Simulation summary

| formula | symmetry | case | theory | remark | result |
|---|---|---|---|---|---|
| CaNi4Sb2 | P42/mnm | (001) surface, 9.8 Å film | optB88-vdW | - | DOS near E_F (about ±0.2 eV) 0.986 states/eV per atom |
| Sc2PBi | R3m | - | MS0 | - | DOS near E_F (about ±0.2 eV) 0.721 states/eV per atom; Fermi velocity averaged over the Fermi surface 3.463 10⁵ m/s |
| TiNb2CN2 | I4/mmm | (110) surface, 8.7 Å film | HSE06 hybrid DFT | - | DOS near E_F (about ±0.2 eV) 0.310 states/eV per atom |
| Ta2Nb | P-3m1 | (10-10) surface, 16.1 Å film | LDA (VWN) | - | DOS near E_F (about ±0.2 eV) 1.420 states/eV per atom |
| ScPd₂Cu | I4/mmm | (100) facet, slab thickness = 4.0 Å | HSE06 hybrid DFT | - | DOS near E_F (about ±0.2 eV) 0.407 states/eV per atom |
| Sc₆Ru₅Ge | Immm | (001) facet, slab thickness = 20.2 Å | DFT (PBEsol) | - | DOS near E_F (about ±0.2 eV) 0.645 states/eV per atom |
| CrIrAl₂ | Fm3̄m | (110) facet, slab thickness = 6.4 Å | HSE06 hybrid DFT | - | DOS near E_F (about ±0.2 eV) 0.335 states/eV per atom; largest on-site spin moment 3.754 μB |
| MnAu₃ | P6₃/mmc | - | PBEsol+SOC | not the ground state | DOS near E_F (about ±0.2 eV) 0.472 states/eV per atom; largest on-site spin moment 3.982 μB; maximum on-site orbital magnetic moment (absolute value) 0.022 μB |
| Mg2ZrIr3 | Cmmm | (010) surface, 20.1 Å film | HSE06 hybrid DFT | - | DOS near E_F (about ±0.2 eV) 0.297 states/eV per atom |
| GaB₂As₂Sb | Imm2 | - | DFT (PBEsol) | - | DOS near E_F (about ±0.2 eV) 0.189 states/eV per atom |
| InAu₃Sn | Pmmn | - | PBEsol+D3(BJ) | - | DOS near E_F (about ±0.2 eV) 0.404 states/eV per atom |
| CaRh2GaSi | I4mm | (100) surface, 4.1 Å film | HSE06 hybrid DFT | - | DOS near E_F (about ±0.2 eV) 0.624 states/eV per atom |